First-principles data

| Compound | Space group | Functional | Result |
|---|---|---|---|
| As$_{5}$BGa$_{2}$In$_{2}$ | R3m | PET-MAD-S 1.6 (machine-learned potential) | shear modulus (Hill average) 34.34 GPa; Young's modulus (Hill average) 87.54 GPa; elastic constant C11 104.8 GPa; elastic constant C12 42.12 GPa; elastic constant C13 36.02 GPa; elastic constant C33 148.9 GPa |
| AlMn$_{6}$Sn$_{5}$Zr | P$\bar{6}$m2 | SevenNet-0 (machine-learned potential) | shear modulus (Hill average) 48.94 GPa; Young's modulus (Hill average) 124.6 GPa; elastic constant C11 147.5 GPa; elastic constant C12 56.53 GPa; elastic constant C13 51.39 GPa; elastic constant C33 220.4 GPa |
| NbRu$_{5}$ | Cmmm | PET-OMat-S (machine-learned potential) | shear modulus (Hill average) 118.5 GPa; Young's modulus (Hill average) 308.1 GPa; Poisson's ratio (Hill average) 0.300; longitudinal speed of sound in a polycrystal 6.044 km/s; transverse speed of sound in a polycrystal 3.229 km/s; elastic Debye temperature 439.6 K |
| Ge$_{2}$Mg$_{3}$O$_{8}$Zn | R$\bar{3}$m | DFT (PBEsol) | shear modulus (Hill average) 92.84 GPa; Young's modulus (Hill average) 236.8 GPa; highest zone-centre vibration of the computed cell 740.1 cm⁻¹; energy of mixing from Mg2GeO4 and Zn2GeO4 in the Fd-3m structure -4.124 meV/atom; Poisson's ratio (Hill average) 0.275; longitudinal speed of sound in a polycrystal 7.888 km/s |
| Cs2AgAuCl2Br4 | I4/mmm | PET-OMat-S+D3(BJ) (machine-learned potential) | shear modulus (Hill average) 5.61 GPa; Young's modulus (Hill average) 15.10 GPa; elastic constant C11 26.03 GPa; elastic constant C12 21.90 GPa; elastic constant C13 7.00 GPa; elastic constant C33 25.61 GPa |
| In$_{2}$SeTe | R$\bar{3}$m | MACE-MPA-0 (machine-learned potential) | shear modulus (Hill average) 15.58 GPa; Young's modulus (Hill average) 41.04 GPa; elastic constant C11 59.04 GPa; elastic constant C12 27.23 GPa; elastic constant C13 28.43 GPa; elastic constant C33 50.78 GPa |
| Ba3Be3AsP2H3 | R3 | DFT (PBEsol) | shear modulus (Hill average) 46.66 GPa; Young's modulus (Hill average) 111.9 GPa; highest zone-centre vibration of the computed cell 1470 cm⁻¹; energy of mixing from BaBePH and BaBeAsH in the P3m1 structure 0.014 meV/atom; Poisson's ratio (Hill average) 0.199; longitudinal speed of sound in a polycrystal 5.162 km/s |
| Cu$_{3}$IrNiTa | R3m | SevenNet-l3i5 (machine-learned potential) | shear modulus (Hill average) 55.60 GPa; Young's modulus (Hill average) 152.0 GPa; highest zone-centre vibration of the computed cell 385.0 cm⁻¹; energy of mixing from TaIrCu4 and TaIrNi4 in the F-43m structure -7.734 meV/atom; Poisson's ratio (Hill average) 0.366; longitudinal speed of sound in a polycrystal 4.410 km/s |
| Mg$_{5}$Ta$_{2}$Zr$_{2}$ | Immm | PET-OMAD-S (machine-learned potential) | shear modulus (Hill average) 31.28 GPa; Young's modulus (Hill average) 79.92 GPa; highest zone-centre vibration of the computed cell 243.6 cm⁻¹; energy of mixing from Mg5Zr4 and Mg5Ta4 in the I4/mmm structure 9.029 meV/atom; Poisson's ratio (Hill average) 0.278; longitudinal speed of sound in a polycrystal 4.158 km/s |
| Mn$_{5}$Ni | P$\bar{6}$2m | MACE-MPA-0 (machine-learned potential) | shear modulus (Hill average) 66.26 GPa; Young's modulus (Hill average) 169.4 GPa; elastic constant C11 248.3 GPa; elastic constant C12 110.0 GPa; elastic constant C13 35.88 GPa; elastic constant C33 286.5 GPa |
| YScAuAg | F-43m | PET-MAD-S 1.6 (machine-learned potential) | shear modulus (Hill average) 26.14 GPa; Young's modulus (Hill average) 71.01 GPa; elastic constant C11 118.5 GPa; elastic constant C12 65.99 GPa; elastic constant C44 26.07 GPa; Poisson's ratio (Hill average) 0.358 |
| Ba$_{2}$H$_{2}$Se | P$\bar{3}$m1 | PET-OMat-S (machine-learned potential) | shear modulus (Hill average) 17.76 GPa; Young's modulus (Hill average) 44.71 GPa; elastic constant C11 52.06 GPa; elastic constant C12 17.91 GPa; elastic constant C13 20.85 GPa; elastic constant C33 55.25 GPa |